Simulation summary

Sn3GeO5 (P21) was studied in r2SCAN, where its rms displacement along one axis at 298 K (Sn) equals 0.116 Å, its rms displacement along one axis at 298 K (Ge) equals 0.082 Å and its rms displacement along one axis at 298 K (O) equals 0.112 Å. Within r²SCAN+rVV10, CdAlSbSe (R3m, no. 160) is found to have a rms displacement along one axis at 298 K (Cd) of 0.138 Å, a rms displacement along one axis at 298 K (Al) of 0.115 Å, a rms displacement along one axis at 298 K (Sb) of 0.111 Å and a rms displacement along one axis at 298 K (Se) of 0.118 Å. Within r²SCAN+rVV10, Mg$_2$CdZn$_2$Se$_5$ (Imm2, no. 44) is found to have a rms displacement along one axis at 298 K (Mg) of 0.123 Å, a rms displacement along one axis at 298 K (Cd) of 0.134 Å, a rms displacement along one axis at 298 K (Zn) of 0.124 Å and a rms displacement along one axis at 298 K (Se) of 0.112 Å. GaAlSbAs (R3m, no. 160) was studied in r²SCAN+rVV10, where its rms displacement along one axis at 298 K (Ga) equals 0.103 Å, its rms displacement along one axis at 298 K (Al) equals 0.108 Å, its rms displacement along one axis at 298 K (Sb) equals 0.103 Å and its rms displacement along one axis at 298 K (As) equals 0.095 Å.